The reaction O-H* + Ru(EtCp)2 → O-Ru(EtCp)* + EtCpH (Ru(EtCp)2 = bis(ethylcyclopentadienyl)ruthenium) at a full inhibitor layer of butyltrihydroxysilane (bound by Si(nBu)(OH)3 → SiC4H11O3* + H*; 2.8 per nm²) on SiOCH, modeled as methylated amorphous SiO2 with 2.8 Si-CH3 and 1.4 OH per nm² (1.45 nm² periodic slab, gas held at 10 Pa) was studied in transition-state theory on HSE06-D3(BJ)//r2SCAN+rVV10 (remark: not checked against measurements; a higher saddle may lie on the way; a lower path may exist; one patch of a glass that a learned potential made; the slab may have a lower form; with estimated vibrations), where its log10 of the rate constant of the reaction from the adsorbed state in s⁻¹ (250 °C) equals -27.5.